{"formula": "elemental tantalum (Ta)", "sg": "Im-3m, cubic", "case": "under uniaxial strain perpendicular to (100), in-plane lattice parameters fixed", "xc": "RPBE", "remark": "the structure may change to another form before the highest stress; past the first instability in r2SCAN", "true tensile stress at 33% strain [GPa]": 30.6, "true tensile stress at 36% strain [GPa]": 30.7, "true tensile stress at 39% strain [GPa]": 31.1, "true tensile stress at 42% strain [GPa]": 31.5, "true tensile stress at 45% strain [GPa]": 31.9, "true tensile stress at 48% strain [GPa]": 32.2}
{"formula": "gallium mononitride (GaN)", "sg": "P6_3mc, hexagonal", "case": "wurtzite-type, stretched along [2-1-13] with transverse and shear stresses relaxed to zero", "xc": "DFT (r2SCAN)", "true tensile stress at 1% strain [GPa]": 2.78, "true tensile stress at 2.5% strain [GPa]": 6.94, "true tensile stress at 5% strain [GPa]": 13.5, "true tensile stress at 7.5% strain [GPa]": 19.5, "true tensile stress at 10% strain [GPa]": 25.0, "true tensile stress at 12.5% strain [GPa]": 29.7}
{"formula": "germanium (Ge)", "sg": "Fd-3m, cubic", "case": "uniaxial tension along [111] superimposed on a constant hydrostatic pressure of 8 GPa, other stress components relaxed, stress and strain relative to the hydrostatic state", "xc": "DFT-PBEsol", "true tensile stress at 1% strain [GPa]": 1.68, "true tensile stress at 2.5% strain [GPa]": 4.19, "true tensile stress at 5% strain [GPa]": 8.06, "true tensile stress at 7.5% strain [GPa]": 11.6, "true tensile stress at 10% strain [GPa]": 14.6, "true tensile stress at 12.5% strain [GPa]": 16.9}
{"formula": "copper (Cu)", "sg": "Fm-3m, cubic", "case": "under uniaxial tension along [111], all other stress components relaxed", "xc": "DFT (r2SCAN)", "true tensile stress at 1% strain [GPa]": 2.27, "true tensile stress at 2.5% strain [GPa]": 5.47, "true tensile stress at 5% strain [GPa]": 10.3, "true tensile stress at 7.5% strain [GPa]": 14.4, "true tensile stress at 10% strain [GPa]": 17.6}
{"formula": "aluminium (Al)", "sg": "Fm-3m, cubic", "case": "under uniaxial strain perpendicular to (100), in-plane lattice parameters fixed", "xc": "DFT-PBEsol", "true tensile stress at 18% strain [GPa]": 11.3, "true tensile stress at 21% strain [GPa]": 11.9}
{"formula": "titanium(III) nitride (TiN)", "sg": "Fm-3m, cubic", "case": "uniaxial tension along [100] superimposed on a constant hydrostatic pressure of 8 GPa, other stress components relaxed, stress and strain relative to the hydrostatic state", "xc": "DFT (r2SCAN)", "remark": "past the first instability in r2SCAN", "true tensile stress at 10% strain [GPa]": 37.1, "true tensile stress at 12.5% strain [GPa]": 39.7, "true tensile stress at 15% strain [GPa]": 40.5, "true tensile stress at 17.5% strain [GPa]": 40.1, "true tensile stress at 20% strain [GPa]": 38.9}
{"formula": "Al3Sc", "sg": "Pm-3m", "case": "L12 structure, in tension along [100], other stresses relaxed", "xc": "DFT-PBEsol", "remark": "past the first instability in r2SCAN", "true tensile stress at 15% strain [GPa]": 15.0, "true tensile stress at 17.5% strain [GPa]": 15.8, "true tensile stress at 20% strain [GPa]": 16.7, "true tensile stress at 22.5% strain [GPa]": 17.5, "true tensile stress at 25% strain [GPa]": 18.0, "true tensile stress at 27.5% strain [GPa]": 18.3}
{"formula": "lithium metatantalate (LiTaO3)", "sg": "R3c, rhombohedral", "case": "LiNbO3 structure, under uniaxial tensile stress along [0001]", "xc": "DFT-PBEsol", "remark": "past the first instability in r2SCAN", "true tensile stress at 15% strain [GPa]": 28.0, "true tensile stress at 17.5% strain [GPa]": 29.9, "true tensile stress at 20% strain [GPa]": 30.6, "true tensile stress at 22.5% strain [GPa]": 30.5, "true tensile stress at 25% strain [GPa]": 29.9}
{"formula": "Ru", "sg": "P63/mmc", "case": "in uniaxial strain normal to (10-10), lateral lattice held", "xc": "DFT-PBEsol", "true tensile stress at 1.2% strain [GPa]": 7.11, "true tensile stress at 3% strain [GPa]": 16.5, "true tensile stress at 6% strain [GPa]": 29.4, "true tensile stress at 9% strain [GPa]": 38.8, "true tensile stress at 12% strain [GPa]": 45.4}
{"formula": "Ir", "sg": "Fm-3m", "case": "in tension along [210], other stresses relaxed", "xc": "DFT (r2SCAN)", "true tensile stress at 1% strain [GPa]": 5.45, "true tensile stress at 2.5% strain [GPa]": 12.9, "true tensile stress at 5% strain [GPa]": 23.0, "true tensile stress at 7.5% strain [GPa]": 30.1}
{"formula": "cobalt metal (Co)", "sg": "P6_3/mmc, hexagonal", "case": "uniaxial tension along [2-1-10] superimposed on a constant hydrostatic pressure of 8 GPa, other stress components relaxed, stress and strain relative to the hydrostatic state", "xc": "RPBE", "true tensile stress at 10% strain [GPa]": 9.61}
{"formula": "InP", "sg": "F-43m", "case": "under a constant hydrostatic tension of 2 GPa, in tension along [100], other stresses relaxed, stress and strain counted from the hydrostatic state", "xc": "DFT (r2SCAN)", "true tensile stress at 15% strain [GPa]": 10.5, "true tensile stress at 17.5% strain [GPa]": 12.2, "true tensile stress at 20% strain [GPa]": 13.8, "true tensile stress at 22.5% strain [GPa]": 15.2, "true tensile stress at 25% strain [GPa]": 16.5, "true tensile stress at 27.5% strain [GPa]": 17.4}
{"formula": "tantalum(III) nitride (TaN)", "sg": "Fm-3m, cubic", "case": "under uniaxial tension along [100], all other stress components relaxed", "xc": "RPBE", "remark": "in r2SCAN the structure is unstable, or nearly so, even before it's strained", "true tensile stress at 12.5% strain [GPa]": 22.3, "true tensile stress at 13.8% strain [GPa]": 21.7, "true tensile stress at 15% strain [GPa]": 21.3}
{"formula": "cobalt disilicide (CoSi2)", "sg": "Fm-3m, cubic", "case": "cubic fluorite phase, [110] tensile loading, zero lateral and shear stresses", "xc": "DFT-PBEsol", "remark": "past the first instability in r2SCAN", "true tensile stress at 14.4% strain [GPa]": 27.4, "true tensile stress at 15% strain [GPa]": 27.4, "true tensile stress at 15.3% strain [GPa]": 25.6, "true tensile stress at 15.6% strain [GPa]": 25.0, "true tensile stress at 16.2% strain [GPa]": 24.3, "true tensile stress at 17.5% strain [GPa]": 23.2}
{"formula": "MoSi2", "sg": "I4/mmm", "case": "C11b structure, in tension along [111], other stresses relaxed", "xc": "RPBE", "remark": "past the first instability in r2SCAN", "true tensile stress at 12.5% strain [GPa]": 33.0, "true tensile stress at 15% strain [GPa]": 35.1, "true tensile stress at 16.8% strain [GPa]": 35.5, "true tensile stress at 17.5% strain [GPa]": 35.5, "true tensile stress at 18.8% strain [GPa]": 34.8, "true tensile stress at 20% strain [GPa]": 32.9}
{"formula": "ruthenium monoaluminide (RuAl)", "sg": "Pm-3m, cubic", "case": "under uniaxial tension along [221], all other stress components relaxed", "xc": "RPBE", "true tensile stress at 1% strain [GPa]": 2.74, "true tensile stress at 2.5% strain [GPa]": 6.48, "true tensile stress at 5% strain [GPa]": 11.8, "true tensile stress at 7.5% strain [GPa]": 15.9, "true tensile stress at 10% strain [GPa]": 18.9, "true tensile stress at 12.5% strain [GPa]": 21.1}
{"formula": "tungsten silicide (WSi2)", "sg": "I4/mmm, tetragonal", "case": "C11b-type, [001] tensile test with a constant 2 GPa hydrostatic tensile preload, lateral and shear stresses relaxed, stress and strain zeroed at the preload", "xc": "DFT (r2SCAN)", "true tensile stress at 1% strain [GPa]": 5.16, "true tensile stress at 2.5% strain [GPa]": 12.1, "true tensile stress at 5% strain [GPa]": 21.4, "true tensile stress at 7.5% strain [GPa]": 28.2}
{"formula": "aluminium nitride (AlN)", "sg": "P6_3mc, hexagonal", "case": "ordered Cd-for-Al substitution (1 per 8 Al sites), wurtzite-type, uncharged Al7CdN8 cell in space group P3m1, [0001] tensile loading with all other stresses relaxed to zero", "xc": "DFT (r2SCAN)", "true tensile stress at 13.8% strain [GPa]": 33.6}
{"formula": "elemental silicon (Si)", "sg": "Fd-3m, cubic", "case": "ordered Ge-for-Si substitution (1 per 2 Si sites), charge-neutral SiGe cell with F-43m symmetry, under [111] uniaxial tensile stress, remaining stresses zero", "xc": "DFT (r2SCAN)", "true tensile stress at 1% strain [GPa]": 1.73, "true tensile stress at 2.5% strain [GPa]": 4.26, "true tensile stress at 5% strain [GPa]": 8.16, "true tensile stress at 7.5% strain [GPa]": 11.5, "true tensile stress at 10% strain [GPa]": 14.2, "true tensile stress at 12.5% strain [GPa]": 16.2}
{"formula": "hafnium(IV) oxide (HfO2)", "sg": "P2_1/c, monoclinic", "case": "monoclinic baddeleyite phase, a < b < c, β = 100°, [100] tension, all other stress components relaxed", "xc": "DFT (r2SCAN)", "true tensile stress at 1% strain [GPa]": 2.45, "true tensile stress at 2.5% strain [GPa]": 6.36, "true tensile stress at 5% strain [GPa]": 13.0, "true tensile stress at 7.5% strain [GPa]": 19.4, "true tensile stress at 8.8% strain [GPa]": 22.5, "true tensile stress at 10% strain [GPa]": 25.3}
{"formula": "ceric oxide (CeO2)", "sg": "Fm-3m, cubic", "case": "cubic fluorite phase, [111] tensile loading, zero lateral and shear stresses", "xc": "RPBE", "true tensile stress at 1% strain [GPa]": 1.06, "true tensile stress at 2.5% strain [GPa]": 2.50, "true tensile stress at 5% strain [GPa]": 4.50, "true tensile stress at 7.5% strain [GPa]": 5.78, "true tensile stress at 10% strain [GPa]": 6.57, "true tensile stress at 12.5% strain [GPa]": 6.84}
{"formula": "calcium difluoride (CaF2)", "sg": "Fm-3m, cubic", "case": "cubic fluorite phase, [111] tensile loading, zero lateral and shear stresses", "xc": "DFT (r2SCAN)", "remark": "past the first instability in r2SCAN", "true tensile stress at 12.5% strain [GPa]": 6.60, "true tensile stress at 15% strain [GPa]": 6.77, "true tensile stress at 17.5% strain [GPa]": 6.67, "true tensile stress at 20% strain [GPa]": 6.44}
{"formula": "carborundum (SiC)", "sg": "P6_3mc, hexagonal", "case": "4H, uniaxial tensile stress along [0001]", "xc": "DFT-PBEsol", "true tensile stress at 15% strain [GPa]": 48.2, "true tensile stress at 17.5% strain [GPa]": 47.5, "true tensile stress at 20% strain [GPa]": 42.1}
{"formula": "silicon(IV) oxide (SiO2)", "sg": "P3_121, trigonal", "case": "α-quartz phase, strained along the (0001) normal, zero transverse strain", "xc": "DFT (r2SCAN)", "true tensile stress at 15% strain [GPa]": 20.4, "true tensile stress at 18% strain [GPa]": 26.5, "true tensile stress at 21% strain [GPa]": 32.4, "true tensile stress at 24% strain [GPa]": 37.9, "true tensile stress at 27% strain [GPa]": 43.1, "true tensile stress at 30% strain [GPa]": 48.0}